TM predicts that TiSHCl in R3m (+1.6% biaxial strain parallel to (0001)) has a mean electron effective mass of 1.97 m_e.

DFT (r2SCAN) gives In8P2As4BiSb in I-42m a volume of 29.7 Å³/atom.

PET-OMat-S (machine-learned potential) predicts that NaSn2Te3 in Immm has a volume of 31.9 Å³/atom.

SCAN predicts that BaCu2TiS4 in I222 has a hole mass (harmonic mean over directions) of 0.567 m_e.

hybrid DFT (HSE06) predicts that Sn2Pb2SeTe3 in Cmmm (at 2 GPa) has a calculated band gap of 0.00 eV.

PBEsol+SOC predicts that GdAgOSe in P4/nmm has a mean electron effective mass of 0.19 m_e.

DFT (r2SCAN) gives LiAgSc2Se4 in I-4 a volume of 27.0 Å³/atom.

DFT (r2SCAN) gives Ti2NbCo8Al in Fmmm (-1% biaxial strain in the (001) plane) a volume of 11.6 Å³/atom.